Simulation summary

In4ZnBa (space group P21/m), strontium substituting for barium, substituted fraction x = 1/4 by SevenNet-0 (machine-learned potential) -> energy of substitution 0.26 eV